At the GGA-PBEsol level, Cd₃S₂Se [#156] shows a calculated largest spacing between adjacent energy levels near the Fermi level of 0.659 eV and a calculated HOMO-LUMO gap of 0.659 eV. According to HSE06@PBE, In2Ga6Se5S3 [P3m1] has a calculated largest spacing between adjacent energy levels near the Fermi level of 1.490 eV and a calculated HOMO-LUMO gap of 1.490 eV. According to rSCAN, Se substituting for P (site 5 of 5) in In3GaAlP5 [Imm2] (10% Se) has a calculated largest spacing between adjacent energy levels near the Fermi level of 1.262 eV and a calculated HOMO-LUMO gap of 0.000 eV. In the lab, undoped BN (hexagonal, P63/mmc) shows a band gap of 5.9 eV (direct). According to HSE06 hybrid DFT, a neutral B vacancy in BN [I-4m2] (under -2% of biaxial strain in the (001) plane, 32-atom cell) has a calculated largest spacing between adjacent energy levels near the Fermi level of 3.235 eV, a calculated HOMO-LUMO gap of 1.659 eV, a net spin magnetization integrated over the cell of 2.997 Bohr magnetons and a highest spin magnetic moment among all atomic sites of 0.483 Bohr magnetons. According to r2SCAN0, Hf substituting for Y (4-fold site) in LaY2LuO6 [P3m1] (1 in 6) (remark: doubtful) has a calculated largest spacing between adjacent energy levels near the Fermi level of 5.031 eV, a net spin magnetization integrated over the cell of 0.500 Bohr magnetons and a highest spin magnetic moment among all atomic sites of 0.049 Bohr magnetons. According to GGA-PBE, HfZr2TiO8 [I-4] has a calculated largest spacing between adjacent energy levels near the Fermi level of 3.378 eV and a calculated HOMO-LUMO gap of 3.378 eV. According to PBE0@PBE, GaB₅As₆ [#8] has a calculated largest spacing between adjacent energy levels near the Fermi level of 1.812 eV and a calculated HOMO-LUMO gap of 1.812 eV. At the HSE06 hybrid DFT level, the neutral point defect Oᵢ in TiPbBa₂O₆ [#8] (calculated in a cell of 30 atoms) (remark: doubtful) shows a calculated largest spacing between adjacent energy levels near the Fermi level of 1.459 eV.